Computed values

[rev-vdW-DF2] MoOBr4 adsorbed on tetragonal MoSi2(110) with mixed Mo/Si termination (remark: this method missed its lab check): adsorption energy (negative values indicate binding) = -5.56 eV, formation energy taking Mo(s), HBr(g), H2O(g) and H2(g) as the reference states = -6.60 eV
[rev-vdW-DF2] O2 adsorbed on Ru(0001) already carrying 9.8 O adatoms per square nanometre, 1.02 nm² cell (remark: this method missed its lab check on clean surfaces): adsorption energy (negative values indicate binding) = -1.36 eV
[optB88-vdW//rev-vdW-DF2] Al(N(CH3)2)3 adsorbed on Al-terminated Al3Ti(110) (remark: the same calculation in rev-vdW-DF2 missed its lab check): adsorption energy (negative values indicate binding) = -2.70 eV, formation energy taking Al(s), CH4(g), NH3(g) and H2(g) as the reference states = 1.92 eV
[ωB97M-V//r2SCAN+rVV10] CF2 on a fluorinated monoclinic HfO2(001) slab with 7.6 F in bridging sites per nm², coverage 0.95 per nm², intact (remark: not checked against measurements; one of several forms of this termination; the surface is metastable, as it has a lower form; at best metastable, as a reacted form is lower in r2SCAN+rVV10): E_ads (negative for stable adsorption) = -1.11 eV
[r2SCAN+rVV10//rev-vdW-DF2] adsorbed cyclo[CH(CH2CH3)CH2CH2CH2CH2] on the Ru/Si-terminated CsCl-type RuSi(110) surface (remark: the same calculation in rev-vdW-DF2 missed its lab check): adsorption energy (negative values indicate binding) = -0.88 eV, formation energy referenced to gas-phase CH4 and H2 = 4.38 eV
[CCSD(T)-corrected RPA+rSE//r2SCAN+rVV10] adsorbed SiH4 on β-Si3N4(0001) terminated with 6.0 F plus 6.0 NH per nm², coverage 0.67 per nm², intact (remark: not checked against measurements): E_ads (negative for stable adsorption) = -0.22 eV
[r2SCAN+rVV10//rev-vdW-DF2] PF3 on the Al/Ni-terminated (110) surface of NiAl at an initial Al(CH3) coverage of 4.9 nm⁻², 1.64 nm² cell (remark: the same calculation in rev-vdW-DF2 missed its lab check on clean surfaces): adsorption energy (negative values indicate binding) = -1.40 eV
[RPBE-D3//r2SCAN+rVV10] Pt(MeCp)Me3 adsorbed on bare α-Al2O3(0001), coverage 0.73 per nm², intact (remark: not checked against measurements): E_ads (negative for stable adsorption) = -1.20 eV
[r2SCAN+rVV10] HBr adsorbed on fluorinated monoclinic ZrO2(-111), with 18.0 F per nm², coverage 0.75 per nm², intact (remark: not checked against measurements; the surface is metastable, as it has a lower form): E_ads (negative for stable adsorption) = -0.38 eV
[HSE06-D3//r2SCAN+rVV10] SiMe3(NMe2) adsorbed on bare Cu2O(111), coverage 0.81 per nm², intact (remark: not checked against measurements; the surface is metastable, as it has a lower form): E_ads (negative for stable adsorption) = -1.92 eV
[r2SCAN+rVV10//rev-vdW-DF2] WO2F on Si-terminated tetragonal WSi2(112) (remark: the same calculation in rev-vdW-DF2 missed its lab check): adsorption energy (negative values indicate binding) = -5.09 eV, formation energy taking W(s), HF(g), H2O(g) and H2(g) as the reference states = -3.06 eV
[RPA@PBEsol//r2SCAN+rVV10] AlMe2Cl adsorbed on chlorinated rutile TiO2(110), with 2.6 terminal Cl and 2.6 bridging Cl per nm², coverage 0.87 per nm², intact (remark: not checked against measurements; depends on the slab's thickness; counts from the monomer, though the vapour can be largely dimers; at best metastable, as a reacted form is lower in r2SCAN+rVV10): E_ads (negative for stable adsorption) = -1.39 eV
[HSE06-D3//r2SCAN+rVV10] MeOH adsorbed on a free monolayer of WSe2, coverage 0.66 per nm², intact (remark: not checked against measurements): E_ads (negative for stable adsorption) = -0.28 eV
[HSE06-D3//r2SCAN+rVV10] SiHMe3 adsorbed on a free monolayer of h-BN, coverage 0.74 per nm², intact (remark: not checked against measurements): E_ads (negative for stable adsorption) = -0.37 eV
[rev-vdW-DF2//r2SCAN+rVV10] atomic O on GaN(0001) with three NH2 and one NH3 per four top Ga atoms, coverage 0.95 per nm² (remark: not checked against measurements; the slab has an unscreened polarization field): E_ads (negative for stable adsorption) = -3.20 eV, binding energy relative to ½ O2 (negative = more stable than ½ O2) = -0.12 eV
[RPBE-D3//r2SCAN+rVV10] EtSH adsorbed on bare monoclinic WO3(001), coverage 0.92 per nm², intact (remark: not checked against measurements): E_ads (negative for stable adsorption) = -0.93 eV
[CCSD(T)-corrected RPA+rSE//r2SCAN+rVV10] AlMe3 adsorbed on dried amorphous SiO2, with strained, exposed Si and 1.4 free OH per nm², coverage 0.69 per nm², intact (remark: not checked against measurements; partly dissociated, with a bond stretched by over 18%; one small patch, and a learned potential made the glass; counts from the monomer, though the vapour can be largely dimers; the surface is metastable, as it has a lower form; at best metastable, as a reacted form is lower in r2SCAN+rVV10): E_ads (negative for stable adsorption) = -1.37 eV
[r2SCAN+rVV10 in VASP] B2H6 adsorbed on bare MgO(100), coverage 0.71 per nm², intact (remark: not checked against measurements; at best metastable, as a reacted form is lower in r2SCAN+rVV10): E_ads (negative for stable adsorption) = -0.34 eV
[rev-vdW-DF2] atomic I adsorbate/Cu(111) system (remark: this method missed its lab check): adsorption energy (negative values indicate binding) = -2.85 eV, formation energy referenced to gas-phase HI and H2 = -1.72 eV
[r2SCAN+rVV10] HF adsorbed on Si(110), with one H on each top Si atom, coverage 0.80 per nm², intact (remark: not checked against measurements): E_ads (negative for stable adsorption) = -0.15 eV
[rev-vdW-DF2] MeCHO adsorbed on bare W(110), coverage 0.88 per nm², intact (remark: the same calculation in r2SCAN+rVV10 missed its lab check): E_ads (negative for stable adsorption) = -2.22 eV
[rev-vdW-DF2//r2SCAN+rVV10] CH4 adsorbate on a hydroxylated In2O3(111) surface (bixbyite structure) with a bridging OH coverage of 3.4 per nm², coverage 0.56 per nm², intact (remark: not checked against measurements): E_ads (negative for stable adsorption) = -0.21 eV
[r2SCAN+rVV10//rev-vdW-DF2] cyclo[CH2CH2CH2CHCH] adsorbed on Si/Ti-terminated C54-TiSi2(131) (axes a < b < c) (remark: the same calculation in rev-vdW-DF2 missed its lab check): adsorption energy (negative values indicate binding) = -1.39 eV, formation energy referenced to gas-phase CH4 and H2 = 4.03 eV
[RPA+rSE@PBEsol//r2SCAN+rVV10] MeOH adsorbed on Si0.5Ge0.5(100)-(2×1), with one H on each dimer atom, coverage 0.82 per nm², intact (remark: not checked against measurements; one random arrangement of the alloy): E_ads (negative for stable adsorption) = -0.32 eV
[rev-vdW-DF2] atomic F adsorbed on Pt(111), with a quarter layer of O in fcc hollows (2×2), coverage 0.94 per nm² (remark: not checked against measurements): E_ads (negative for stable adsorption) = -3.15 eV, binding energy relative to ½ F2 (negative = more stable than ½ F2) = -1.97 eV
[r2SCAN+rVV10] atomic F adsorbed on TiN(111), with a full layer of O in the places of the next N, coverage 1.08 per nm² (remark: not checked against measurements; an idealized termination; a bond of the surface opens): E_ads (negative for stable adsorption) = -5.09 eV, binding energy relative to ½ F2 (negative = more stable than ½ F2) = -4.23 eV
[optB88-vdW//rev-vdW-DF2] IrF5 adsorbate on the Al/Ir-terminated IrAl(110) facet (remark: the same calculation in rev-vdW-DF2 missed its lab check; some starts fell apart, so it may be short-lived): adsorption energy (negative values indicate binding) = -6.32 eV, formation energy referenced to solid Ir and gas-phase HF and H2 = -0.37 eV
[rev-vdW-DF2//r2SCAN+rVV10] GaEt3 adsorbed on hydroxylated hexagonal La2O3(0001), with 10.0 OH per nm², coverage 0.83 per nm², intact (remark: not checked against measurements; one of several forms of this termination; the surface is metastable, as it has a lower form): E_ads (negative for stable adsorption) = -1.41 eV
[RPBE] HBr on an initially clean (110) surface of RuAl, coverage 1.00 per nm², intact (remark: the same calculation in r2SCAN+rVV10 missed its lab check; at best metastable, as a reacted form is lower in r2SCAN+rVV10): E_ads (negative for stable adsorption) = -0.11 eV
[r2SCAN+rVV10] SiHCl3/NiSi(010) adsorption system, bare substrate, Pnma axes with b < a and b < c, coverage 0.89 per nm², intact (remark: not checked against measurements; the thin slab distorts; the surface is metastable, as it has a lower form; at best metastable, as a reacted form is lower in r2SCAN+rVV10): E_ads (negative for stable adsorption) = -1.48 eV
[rev-vdW-DF2//r2SCAN+rVV10] ClF3 on Ge(100)-(2×1) with each dimer atom capped by a single H, coverage 0.78 per nm², intact (remark: not checked against measurements; at best metastable, as a reacted form is lower in r2SCAN+rVV10): E_ads (negative for stable adsorption) = -0.67 eV
[optB88-vdW//rev-vdW-DF2] HCN on Co(0001) (remark: the same calculation in rev-vdW-DF2 missed its lab check): adsorption energy (negative values indicate binding) = -1.76 eV, formation energy relative to CH4(g), NH3(g) and H2(g) = 1.34 eV